Calculated properties

Compound, Symmetry, Case, Method, Result, lab value
BiTeSe₄, P2/m, -, optB86b-vdW, magnetic moment 0.00 μB/atom, -
Li₂GeSe₃, Cmc2₁, element: Se, "r²SCAN, with a core hole", mean Se 3d5/2 binding energy with a core hole 53.23 eV; range of the Se 3d5/2 binding energies over the sites 0.91 eV, -
Zr₃SnC₂ MAX phase, -, -, r²SCAN, volume 16.4 Å³/atom, -
Mg₁₁InSe₈S₄, P1, -, the Bethe-Salpeter equation (on r²SCAN's bands), binding energy of the lowest singlet exciton by the Bethe-Salpeter equation 0.378 eV; height of the lowest singlet exciton above the lowest triplet 47.5 meV, -
Rh3In5SiTe, Fmm2, (010) surface, GGA-PBEsol, work function 4.06 eV, -
BaCu₂SiS₄, I4̄2m, -, r²SCAN, magnetic moment 0.00 μB/atom, -
ordered BaSc₂OsSn₀.₅Ge₀.₅, P4/nmm, -, r²SCAN, magnetic moment 0.00 μB/atom, -
BaI2, Fm-3m, -, HSE, formation energy -2.03 eV/atom, BaI2 (Pnma): formation enthalpy -602 kJ/mol (298 K)
CsTa₈Si₈N₂₀, P6̄m2, -, r²SCAN, mean surface energy of the equilibrium shape 0.60 J/m²; share of the equilibrium shape on its main form of face 81 %; flatness of the equilibrium shape 7.94; elongation of the equilibrium shape 1; sphericity of the equilibrium shape 0.50; formation energy of a 5 nm particle -1.145 eV per atom, -
GdGa₁₈B₅N₂₄, P1, -, r²SCAN, bulk modulus 186 GPa, -
Pb₂SF₂, I4/mmm, -, HSE, theoretical least direct gap 1.66 eV, -
Sr3Al2P4, C2/c, Na on Sr's site, "derived from HSE06, and from the study of a defect (r²SCAN, against HSE06's band edges)", distance of the dopant's acceptor level from the nearer band edge 0.16 eV, -